Calculated properties

Task: estimate the r²SCAN+rVV10 result for Ba2BiSb2 (Immm).
Answer: Ba 5p PDOS per atom integrated over occupied states 6.0, centroid of the occupied Ba 5p PDOS (EF = 0) -13.83 eV, Bi 6s PDOS per atom integrated over occupied states 1.9, centroid of the occupied Bi 6s PDOS (EF = 0) -10.73 eV, Bi 6p PDOS per atom integrated over occupied states 3.7 and centroid of the occupied Bi 6p PDOS (EF = 0) -2.28 eV

Q: What does r2SCAN give for Ba3MgIrO6 (R-3c)?
A: The Ba 5p PDOS per atom integrated over occupied states is 5.8, the occupied Ba 5p band center relative to the valence band maximum is -12.24 eV, the Ir 5d PDOS per atom integrated over occupied states is 6.7, the occupied Ir 5d band center relative to the valence band maximum is -3.47 eV, the O 2p PDOS per atom integrated over occupied states is 5.2 and the occupied O 2p band center relative to the valence band maximum is -3.34 eV.

Q: What does r2SCAN give for ScFeIn5 (P4/mmm)?
A: The Sc 3d PDOS per atom integrated over occupied states is 2.0, the centroid of the occupied Sc 3d PDOS (EF = 0) is -1.80 eV, the Fe 3d PDOS per atom integrated over occupied states is 6.8, the centroid of the occupied Fe 3d PDOS (EF = 0) is -2.51 eV, the In 5s PDOS per atom integrated over occupied states is 1.1 and the centroid of the occupied In 5s PDOS (EF = 0) is -5.86 eV.

Q: What does r²SCAN+rVV10 give for C9H16ClNO5 (P-1)?
A: The N 2p PDOS per atom integrated over occupied states is 3.8, the occupied N 2p band center relative to the valence band maximum is -8.30 eV, the Cl 3p PDOS per atom integrated over occupied states is 5.6 and the occupied Cl 3p band center relative to the valence band maximum is -1.89 eV.

Task: estimate the r2SCAN result for Ba2Ag4In3Sn (P-4m2).
Answer: In 5p PDOS per atom integrated over occupied states 2.6, centroid of the occupied In 5p PDOS (EF = 0) -2.06 eV, Sn 5s PDOS per atom integrated over occupied states 1.6, centroid of the occupied Sn 5s PDOS (EF = 0) -7.08 eV, Sn 5p PDOS per atom integrated over occupied states 3.1 and centroid of the occupied Sn 5p PDOS (EF = 0) -2.31 eV

Task: estimate the r2SCAN result for Sr2LaRh9 (R-3m).
Answer: La 5d PDOS per atom integrated over occupied states 2.1, centroid of the occupied La 5d PDOS (EF = 0) -2.56 eV, La 4f PDOS per atom integrated over occupied states 0.2, centroid of the occupied La 4f PDOS (EF = 0) -1.70 eV, Rh 4d PDOS per atom integrated over occupied states 8.3 and centroid of the occupied Rh 4d PDOS (EF = 0) -2.27 eV

Q: What does r2SCAN give for Y2RhAuIn4 (Amm2)?
A: The Y 4d PDOS per atom integrated over occupied states is 2.0, the centroid of the occupied Y 4d PDOS (EF = 0) is -2.27 eV, the Rh 4d PDOS per atom integrated over occupied states is 8.4, the centroid of the occupied Rh 4d PDOS (EF = 0) is -2.20 eV, the Au 5d PDOS per atom integrated over occupied states is 9.5 and the centroid of the occupied Au 5d PDOS (EF = 0) is -5.33 eV.

Task: estimate the r2SCAN result for Pd5AgS (P4/mmm).
Answer: Pd 4d PDOS per atom integrated over occupied states 9.3, centroid of the occupied Pd 4d PDOS (EF = 0) -2.56 eV, Ag 4d PDOS per atom integrated over occupied states 9.8, centroid of the occupied Ag 4d PDOS (EF = 0) -3.96 eV, S 3p PDOS per atom integrated over occupied states 4.2 and centroid of the occupied S 3p PDOS (EF = 0) -6.29 eV

Task: estimate the r2SCAN result for La3In2Ge (P-3m1).
Answer: In 5p PDOS per atom integrated over occupied states 1.9, centroid of the occupied In 5p PDOS (EF = 0) -1.83 eV, Ge 4s PDOS per atom integrated over occupied states 1.4, centroid of the occupied Ge 4s PDOS (EF = 0) -8.05 eV, Ge 4p PDOS per atom integrated over occupied states 2.8 and centroid of the occupied Ge 4p PDOS (EF = 0) -1.84 eV

Task: estimate the r2SCAN result for Sc4MgRu3 (P4/mmm).
Answer: Sc 3d PDOS per atom integrated over occupied states 1.8, centroid of the occupied Sc 3d PDOS (EF = 0) -1.78 eV, Ru 4d PDOS per atom integrated over occupied states 7.6 and centroid of the occupied Ru 4d PDOS (EF = 0) -1.85 eV

Task: estimate the r²SCAN+rVV10 result for C2H14N2O16P4Sc2 (P2/c).
Answer: N 2p PDOS per atom integrated over occupied states 3.9, occupied N 2p band center relative to the valence band maximum -6.87 eV, H 1s PDOS per atom integrated over occupied states 0.5, occupied H 1s band center relative to the valence band maximum -6.19 eV, Sc 3d PDOS per atom integrated over occupied states 1.1 and occupied Sc 3d band center relative to the valence band maximum -3.24 eV

Q: What does r²SCAN+rVV10 give for C13H13N5O6 (P-1)?
A: The C 2p PDOS per atom integrated over occupied states is 2.7, the occupied C 2p band center relative to the valence band maximum is -5.23 eV, the H 1s PDOS per atom integrated over occupied states is 0.6, the occupied H 1s band center relative to the valence band maximum is -6.45 eV, the O 2p PDOS per atom integrated over occupied states is 4.5 and the occupied O 2p band center relative to the valence band maximum is -3.42 eV.

Task: estimate the r2SCAN result for V2MnCo3Ga2 (Pn-3m).
Answer: V 3d PDOS per atom integrated over occupied states 3.9, centroid of the occupied V 3d PDOS (EF = 0) -2.49 eV, Mn 3d PDOS per atom integrated over occupied states 5.9, centroid of the occupied Mn 3d PDOS (EF = 0) -2.62 eV, Co 3d PDOS per atom integrated over occupied states 7.9 and centroid of the occupied Co 3d PDOS (EF = 0) -2.41 eV

Task: estimate the r2SCAN result for Pr4O4Se3 (Amm2).
Answer: Pr 5d PDOS per atom integrated over occupied states 1.4, occupied Pr 5d band center relative to the valence band maximum -3.15 eV, O 2p PDOS per atom integrated over occupied states 4.8, occupied O 2p band center relative to the valence band maximum -2.91 eV, Se 4p PDOS per atom integrated over occupied states 4.5 and occupied Se 4p band center relative to the valence band maximum -2.09 eV

Q: What does r2SCAN give for Ni5Cu (Amm2)?
A: The Ni 3d PDOS per atom integrated over occupied states is 8.8, the centroid of the occupied Ni 3d PDOS (EF = 0) is -2.23 eV, the Cu 3d PDOS per atom integrated over occupied states is 9.8 and the centroid of the occupied Cu 3d PDOS (EF = 0) is -3.06 eV.

Task: estimate the r2SCAN result for MgAu2Al (Fm-3m).
Answer: Au 5d PDOS per atom integrated over occupied states 9.7, centroid of the occupied Au 5d PDOS (EF = 0) -5.55 eV, Al 3p PDOS per atom integrated over occupied states 2.9 and centroid of the occupied Al 3p PDOS (EF = 0) -4.13 eV